First-principles data

Formula; System; Functional; Strain energy per atom [meV per atom]; Average in-plane stress (tensile positive) [N/m]
GeSb2Se4; isolated sheet, strained +2.4% along both in-plane axes; rev-vdW-DF2; 7.261; 2.476